Computed values

Ti4N4SO in Cm
functional: PBE
remark: doubtful: the cell and its end members may not have kept one structure
energy of mixing from Ti2N2O and Ti2N2S in the Cmc21 structure: 4.836 meV/atom